DFT results

Compound  Space group  Case  Theory  Mobility of holes computed using the full matrix elements [cm2/V·s]
MoS2  P63/mmc  carriers: holes  full matrix elements in PBEsol, on HSE06's bands  450
ordered BeTe0.75S0.25  I-42m, No. 121  carriers: holes  full matrix elements in PBEsol, on HSE06's bands  290
AgCu2TaTe4  P-42m, No. 111  carriers: holes  full matrix elements in PBEsol, on HSE06's bands  480
ordered LiIn0.75Al0.25Si  P-43m, No. 215  carriers: holes  full matrix elements in PBEsol, on HSE06's bands  430
WMo2Se2S4  Cmcm, No. 63  -  full matrix elements in PBEsol, on HSE06's bands  530
ZrBr2  P63/mmc, No. 194  carriers: holes  full matrix elements in PBEsol, on HSE06's bands  1000
2H-MoSe2  P63/mmc, No. 194  -  full matrix elements in PBEsol, on HSE06's bands  160
As4S3  P21/m, No. 11  carriers: holes  full matrix elements in PBEsol, on HSE06's bands  11
ZrPtSi  F-43m  carriers: holes  full matrix elements in PBEsol, on HSE06's bands  130
GaSiAsSe  P-3m1, No. 164  -  full matrix elements in PBEsol, on HSE06's bands  270
AgScSe2  P-3m1, No. 164  carriers: holes  full matrix elements in PBEsol, on HSE06's bands  160
ZnBe3Se4  Pmm2, No. 25  carriers: holes  full matrix elements in PBEsol, on HSE06's bands  130
InAl2Sb3  P-4m2, No. 115  carriers: holes  full matrix elements in PBEsol, on HSE06's bands  610
ZnBeTe2  I-42d, No. 122  carriers: holes  full matrix elements in PBEsol, on HSE06's bands  250
wurtzite BeTe  P63mc  carriers: holes  full matrix elements in PBEsol, on HSE06's bands  800
ZnTe  F-43m  carriers: holes  full matrix elements in PBEsol, on HSE06's bands  170
Zn5OS4  I-4, No. 82  carriers: holes  full matrix elements in PBEsol, on HSE06's bands  29
half-Heusler NbCoSn  -  carriers: holes  full matrix elements in PBEsol, on HSE06's bands  72
cubic BAs  F-43m, No. 216  -  full matrix elements in PBEsol, on HSE06's bands  2400
WMoSe3S  P3m1  carriers: holes  full matrix elements in PBEsol, on HSE06's bands  820
ordered W0.5Mo0.5Te2  P-6m2, No. 187  carriers: holes  full matrix elements in PBEsol, on HSE06's bands  840
3C-SiC  F-43m  carriers: holes  full matrix elements in PBEsol, on HSE06's bands  180
In2GaAlTe4  P3m1  carriers: holes  full matrix elements in PBEsol, on HSE06's bands  160
WBSe2S  P3m1, No. 156  carriers: holes  full matrix elements in PBEsol, on HSE06's bands  470
Th3P4-type Ti3N4  -  carriers: holes  full matrix elements in PBEsol, on HSE06's bands  10
2H-LiTaSe2  P63/mmc  carriers: holes  full matrix elements in PBEsol, on HSE06's bands  230
ZrRhAs  F-43m  carriers: holes  full matrix elements in PBEsol, on HSE06's bands  240
VBO4  I41/amd, No. 141  carriers: holes  full matrix elements in PBEsol, on HSE06's bands  50
half-Heusler ZrPtSn  -  carriers: holes  full matrix elements in PBEsol, on HSE06's bands  140
ordered Hg0.5Cd0.5BeTe2  I-42m, No. 121  carriers: holes  full matrix elements in PBEsol, on HSE06's bands  340
TmAgTe2  P3m1  carriers: holes  full matrix elements in PBEsol, on HSE06's bands  76
CuAu2TaTe4  P-42m, No. 111  carriers: holes  full matrix elements in PBEsol, on HSE06's bands  550